TiSiC2 (space group P3m1), under uniaxial strain of -1% in the [0001] direction
functional: OFR2
E(ε) − E(0): 0.659 meV atom⁻¹
uniaxial stress (tension positive): -1.565 GPa

In3Pd2 (space group P-3m1), under uniaxial strain of -2% in the [11-20] direction
functional: PBEsol
remark: doubtful
E(ε) − E(0): 2.281 meV atom⁻¹

SnGe5N8 (space group F-43m), -0.8% biaxial strain in the (001) plane
functional: LDA
E(ε) − E(0): 1.519 meV atom⁻¹
mean in-plane stress σ∥ (positive = tensile): -3.016 GPa

ordered GeS0.5Se1.5 (space group Cm), (001)-plane biaxial strain: -3.6%, cell clamped out of plane
functional: SevenNet-l3i5+D3(BJ) (machine-learned potential)
remark: doubtful: it relaxed to a cell whose proportions differ from the given one's by over 8%
E(ε) − E(0): 14.84 meV atom⁻¹
mean in-plane stress σ∥ (positive = tensile): -2.678 GPa

Zr3MgN (space group Pmmm), under uniaxial strain of -3.6% in the [100] direction
functional: PET-OMAD-S (machine-learned potential)
E(ε) − E(0): 11.97 meV atom⁻¹
uniaxial stress (tension positive): -5.720 GPa

Br2ICl (space group C2/m), +1.5% (001) biaxial strain
functional: r²SCAN+D3(BJ)
remark: doubtful: it relaxed to a cell whose proportions differ from the given one's by over 8%
E(ε) − E(0): 0.702 meV atom⁻¹
mean in-plane stress σ∥ (positive = tensile): 0.223 GPa

MgZrN2 (space group I41/amd), -2% biaxial strain in the (001) plane
functional: PET-MAD-S 1.6 (machine-learned potential)
E(ε) − E(0): 13.41 meV atom⁻¹
mean in-plane stress σ∥ (positive = tensile): -9.718 GPa

L21 AlFe2Nb, +2% (110) biaxial strain
functional: LDA
E(ε) − E(0): 13.15 meV atom⁻¹
mean in-plane stress σ∥ (positive = tensile): 8.451 GPa

3R-MoS2 (space group R3m), +2% uniaxial strain along [1-100], other dimensions held
functional: r²SCAN+D3(BJ)
E(ε) − E(0): 5.015 meV atom⁻¹
uniaxial stress (tension positive): 4.417 GPa

In (space group I4/mmm), +1.5% biaxial strain in the (100) plane
functional: PBEsol
remark: doubtful
E(ε) − E(0): 3.288 meV atom⁻¹

TiHf2S5Se (space group Cm), under uniaxial strain of +3% in the [100] direction
functional: PET-OMAD-S+D3(BJ) (machine-learned potential)
E(ε) − E(0): 2.662 meV atom⁻¹
uniaxial stress (tension positive): 1.353 GPa

InAl2NAs2 (space group I-4m2), +2% biaxial strain in the (001) plane
functional: PBEsol
E(ε) − E(0): 5.894 meV atom⁻¹
mean in-plane stress σ∥ (positive = tensile): 2.527 GPa

AuPd2V (space group P4/mmm), under uniaxial strain of -1.5% in the [100] direction
functional: HISS+SOC
remark: doubtful
E(ε) − E(0): 1.591 meV atom⁻¹

CaSbO2Cl (space group P2_1/m), +1% (001) biaxial strain
functional: r²SCAN
E(ε) − E(0): 1.064 meV atom⁻¹
mean in-plane stress σ∥ (positive = tensile): 0.886 GPa

KClF6 (space group R-3), +1.5% uniaxial strain along [11-20]
functional: PBEsol
E(ε) − E(0): 0.131 meV atom⁻¹
uniaxial stress (tension positive): 0.208 GPa

zinc-blende aluminum arsenide, under uniaxial strain of -3% in the [110] direction
functional: r²SCAN
E(ε) − E(0): 7.997 meV atom⁻¹
uniaxial stress (tension positive): -3.781 GPa

Mg2AgInSe4 (space group I-42m), -1.5% biaxial strain in the (100) plane
functional: PET-OMat-S (machine-learned potential)
E(ε) − E(0): 1.655 meV atom⁻¹
mean in-plane stress σ∥ (positive = tensile): -0.651 GPa

ordered Cd0.75Hg0.25S0.25Te0.75 (space group P3m1), under uniaxial strain of -1% in the [11-20] direction
functional: PBEsol
E(ε) − E(0): 0.300 meV atom⁻¹
uniaxial stress (tension positive): -0.340 GPa

AlB3N4 (space group P-43m), under uniaxial strain of -0.5% in the [110] direction
functional: GFN1-xTB (tight binding)
E(ε) − E(0): 0.268 meV atom⁻¹
uniaxial stress (tension positive): -2.388 GPa

strontium orthostannate (space group Cmce), (100)-plane biaxial strain: -3%, cell clamped out of plane
functional: r²SCAN
E(ε) − E(0): 28.06 meV atom⁻¹
mean in-plane stress σ∥ (positive = tensile): -10.89 GPa

ordered Sc0.25Ga0.25Al0.5N (space group P3m1), under uniaxial strain of -1% in the [0001] direction
functional: PBEsol
E(ε) − E(0): 0.842 meV atom⁻¹
uniaxial stress (tension positive): -2.295 GPa

ordered AlP0.5As0.25Sb0.25 (space group Amm2), +1.5% (001) biaxial strain
functional: PET-OMAD-S (machine-learned potential)
E(ε) − E(0): 3.141 meV atom⁻¹
mean in-plane stress σ∥ (positive = tensile): 1.442 GPa

ordered InTe0.25Se0.5S0.25 (space group Cm), -1.5% (100) biaxial strain
functional: LDA
E(ε) − E(0): 3.292 meV atom⁻¹
mean in-plane stress σ∥ (positive = tensile): -1.252 GPa

MgZnSe2 (space group P3m1), -3% uniaxial strain along [0001], other dimensions held
functional: MACE-MPA-0 (machine-learned potential)
E(ε) − E(0): 6.222 meV atom⁻¹
uniaxial stress (tension positive): -2.594 GPa

InRhIrTi (space group I-4m2), +0.5% (001) biaxial strain
functional: PET-OMAD-S (machine-learned potential)
E(ε) − E(0): 0.512 meV atom⁻¹
mean in-plane stress σ∥ (positive = tensile): 1.056 GPa

rutile tin dioxide (space group P4_2/mnm), (100)-plane biaxial strain: +1.5%, cell clamped out of plane
functional: vdW-DF-C09
E(ε) − E(0): 7.093 meV atom⁻¹
mean in-plane stress σ∥ (positive = tensile): 5.716 GPa

LiTlCl2 (space group Cmcm), +1.5% biaxial strain in the (010) plane
functional: PBEsol
E(ε) − E(0): 0.876 meV atom⁻¹
mean in-plane stress σ∥ (positive = tensile): 0.373 GPa

ordered Ge0.5Si0.5C (space group P-4m2), +3% (001) biaxial strain
functional: PBEsol
E(ε) − E(0): 22.71 meV atom⁻¹
mean in-plane stress σ∥ (positive = tensile): 10.70 GPa

lithium oxide (space group P4_2/mnm), (110)-plane biaxial strain: -3.6%, cell clamped out of plane
functional: PET-OMat-S (machine-learned potential)
E(ε) − E(0): 17.07 meV atom⁻¹
mean in-plane stress σ∥ (positive = tensile): -8.621 GPa

Al4NAs3 (space group Amm2), +2% (010) biaxial strain
functional: r²SCAN-L
E(ε) − E(0): 7.195 meV atom⁻¹
mean in-plane stress σ∥ (positive = tensile): 3.067 GPa

4H-silicon carbide (space group P6_3mc), under uniaxial strain of +2.4% in the [11-20] direction
functional: LDA
E(ε) − E(0): 8.339 meV atom⁻¹
uniaxial stress (tension positive): 10.87 GPa

Bi2STeCl2 (space group P3m1), +2% uniaxial strain along [0001], other dimensions held
functional: rVV10
E(ε) − E(0): 1.013 meV atom⁻¹
uniaxial stress (tension positive): 0.502 GPa